Simulation summary

r²SCAN + defect scattering theory gives the C(i)-V(Al) complex in Al8Mo3 (C2/m, #12) (Al vacancy on Wyckoff 4i, NN Al at 2.65 Å, β = 101°) (remark: not checked against measurements; only the initial slope, as a whole at.% may add far less; may not be converged with the cell's size) a residual resistivity in the dilute limit (averaged over directions) of 1520 μΩ cm per at.%, a residual resistivity in the dilute limit (along a) of 1210 μΩ cm per at.%, a residual resistivity in the dilute limit (along b) of 2470 μΩ cm per at.% and a residual resistivity in the dilute limit (along c) of 1030 μΩ cm per at.%. DD-PBE0 on HSE06 geometries predicts that the Cl(i) defect in diamond cubic elemental silicon (Fd-3m, #227) (charge 0, spin 1/2, about C2 symmetry, nucleus: Si with 4 Si at 2.33 to 2.36 Å, 5.51 Å from the atom with the most spin, mean of 4 alike) (remark: the cell is far too small for this state; sensitive to the k-mesh) has a net spin on the atom (in its Voronoi cell) of 0.006 electrons.